First-principles data

CdHg3S2Te2 (11-20) in R3m, 10.9 Å slab | HISS | IP: 5.97 eV
Rh4NiPt3Ge4 in P-43m | HSE06 | density of states within about 0.4 eV of the Fermi energy: 0.322 states/eV per atom | maximum zone-centre vibrational frequency of the computational cell: 275.3 1/cm | formation energy referenced to the F-43m phases of RhPtGe and RhNiGe: 8.830 meV/atom
Cs2SnZn2Te4 in P-1, neutral Cs vacancy, 27-atom cell, from the pure elements | PBEsol | energy of formation: 2.25 eV
V4InAlC2 in P-6m2 | TASK | density of states within about 0.4 eV of the Fermi energy: 0.591 states/eV per atom
CaCo3B2 in P6/mmm | HSE06 | density of states within about 0.4 eV of the Fermi energy: 0.159 states/eV per atom
Ta2WMo6, thin (100)-oriented layer, roughly 12 angstroms thick, using the ordered phase's crystallographic axes, outermost molybdenum atoms replaced by titanium | r2SCAN | computed band gap: 0.00 eV
Ti5C2N3 in Immm | PET-MAD-S 1.6 (machine-learned potential) | cell volume per atom: 9.8 Å3/atom
Rb2Cu2ZrS4 in P-1, Ba_Rb, site fraction 1/6 | vdW-DF3-opt2 | energy of substitution: -1.07 eV
In3Al2P4Sb (11-20) in R3m, 8.3 Å slab | LDA | computed minimum direct band gap: 1.229 eV
K2P2O5F2 in C2/c, neutral V_K, 44-atom supercell | r2SCAN | total magnetic moment per cell: 1 μB | highest spin moment of any atom: 0.107 μB
Ga3Al3N5P in Pm, neutral V_N (site 5 of 5), 24 atoms per supercell, pure elements as reference | r2SCAN+D3(BJ) | energy of formation: 4.48 eV
Ca3PdCu (010) in P21/m, 6.3 Å slab | HSE12s+SOC | computed band gap: 0.00 eV
Sc5Ge2Te2 in Cmce, Sn_Ge, site fraction 1/8 | SOGGA (remark: doubtful: it includes the strain energy of another functional's geometry) | energy of substitution: 0.59 eV
La2Pt3Zn4In in P-4m2, neutral In_La, 30-atom supercell | r2SCAN | average outward displacement of the defect's nearest neighbors: -0.018 Å | max. displacement of host atoms: 0.129 Å
Fe4RhNi3 in Pmma, Ir_Rh, site fraction 1/4 | r2SCAN | energy of substitution: 0.04 eV
Pd8As2P in C2/m | PET-MAD-S 1.6 (machine-learned potential) (remark: without LO-TO splitting) | highest optical phonon frequency at Γ: 278 1/cm